Calculated properties

At the HSE (33% exact exchange) defect energies in mass action level, sulfur-doped CuI containing 10 mol% CuBr, with a dopant concentration of 10^15 cm⁻³, grown at 180 °C and anion share 0.72 (remark: an upper limit) shows a log₁₀(compensating charge density/cm⁻³) of 12.
According to our DFT code (r2SCAN), GaP doped to 10^16.7 cm⁻³ with beryllium and grown at 1000 °C with the anion chemical potential a fraction 0.4 of the way from the anion-poor to the anion-rich limit (remark: an upper limit) has a log₁₀(compensating charge density/cm⁻³) of 12.
At the DFT code (r2SCAN) level, WSe2 doped to 10^20.6 cm⁻³ with niobium and grown at 1000 °C with the anion chemical potential a fraction 0.75 of the way from the anion-poor to the anion-rich limit (remark: an upper limit) shows a log₁₀(compensating charge density/cm⁻³) of 12.
At the DFT code (r2SCAN) level, diamond (C), doped with 10^20.35 cm⁻³ B, grown at 1700 °C with 10^−1 bar of hydrogen, annealed at 700 °C (remark: hydrogen from H2 or its compound with the anion, whichever gives it the lower chemical potential; an upper limit) shows a log₁₀(compensating charge density/cm⁻³) of 12.
At the DFT code (r2SCAN) level, GaAs doped to 10^18.5 cm⁻³ with beryllium and grown at 600 °C with the anion chemical potential a fraction 0.5 of the way from the anion-poor to the anion-rich limit (remark: an upper limit) shows a log₁₀(compensating charge density/cm⁻³) of 12.
According to VASP (PBEsol with hybrid band edges), MoS2 doped to 10^17 cm⁻³ with niobium and grown at 700 °C with the anion chemical potential a fraction 0 of the way from the anion-poor to the anion-rich limit (remark: an upper limit) has a log₁₀(compensating charge density/cm⁻³) of 12.
According to our DFT code (r2SCAN), WS2 doped to 10^18.4 cm⁻³ with niobium and grown at 900 °C with the anion chemical potential a fraction 0 of the way from the anion-poor to the anion-rich limit (remark: an upper limit) has a log₁₀(compensating charge density/cm⁻³) of 12.
At the VASP (PBEsol with hybrid band edges) level, magnesium-doped GaAs with a dopant concentration of 10^16.85 cm⁻³, annealed at 550 °C after growth at 580 °C, an anion share of 0.5 and a hydrogen partial pressure of 10^−1 bar (remark: an upper limit) shows a log₁₀(compensating charge density/cm⁻³) of 12.
According to VASP (PBEsol), SnO, doped with 10^17.5 cm⁻³ Li, grown at 400 °C with anion share 1 (remark: an upper limit) has a log₁₀(compensating charge density/cm⁻³) of 12.
At the VASP (PBEsol with hybrid band edges) level, CuGaO2, doped with 10^15 cm⁻³ Li, grown at 970 °C with anion share 0.54 and copper share 1 shows a log₁₀(compensating charge density/cm⁻³) of 17.93.
According to our DFT code (r2SCAN), Cu2O doped to 10^18 cm⁻³ with sodium and grown at 900 °C with the anion chemical potential a fraction 1 of the way from the anion-poor to the anion-rich limit has a log₁₀(compensating charge density/cm⁻³) of 16.23.
According to HSE06 defect energies in mass action, the 4H polytype of SiC containing 10^17.7 Al dopant atoms/cm³ after growth at 1300 °C with anion share 0.8 (remark: an upper limit) has a log₁₀(compensating charge density/cm⁻³) of 12.
According to our DFT code (r2SCAN), zinc-doped AlSb containing 50 mol% GaSb, with a dopant concentration of 10^17.6 cm⁻³, grown at 500 °C and anion share 0.55 (remark: an upper limit) has a log₁₀(compensating charge density/cm⁻³) of 12.
According to our DFT code (r2SCAN), arsenic-doped CdTe containing 50 mol% ZnTe, with a dopant concentration of 10^17.3 cm⁻³, grown at 600 °C and anion share 0.1 (remark: an upper limit) has a log₁₀(compensating charge density/cm⁻³) of 12.
At the HSE (25% exact exchange in Si, 33% in Ge) defect energies in mass action level, Ge with 50% Si, doped with 10^19.2 cm⁻³ B, grown at 900 °C (remark: an upper limit) shows a log₁₀(compensating charge density/cm⁻³) of 12.
At the VASP (PBEsol with hybrid band edges) level, a solid solution of 40 mol% CuAlS2 in CuGaS2, Zn-doped at a level of 10^17.2 cm⁻³, after growth at 850 °C with anion share 1 and Cu share 1 shows a log₁₀(compensating charge density/cm⁻³) of 18.97 and a dopant supersaturation of -0.979 eV.